Computed values

| compound | functional | remark | electron barrier [eV] | hole barrier [eV] |
|---|---|---|---|---|
| Pnma PtSi(101) on Pnnm PtO2(010) | r²SCAN+rVV10 with HSE06 band edges | this method failed a lab check: a barrier's change between two metals on one substrate | 0.95 | 1.16 |
| rock-salt NiO (100) contacted by TaN (10-10) (P-6m2) | r²SCAN+rVV10 with HSE06 band edges | this method failed a lab check: a barrier's change between two metals on one substrate | 2.67 | 1.96 |